First-principles data

hybrid DFT (HSE06) gives a sheet of Hf3Se5S (remark: doubtful: it includes the strain energy of another functional's geometry) a mixing enthalpy ΔH_mix with respect to HfSe2 and HfS2 in the same 2D structure of -0.293 meV per atom.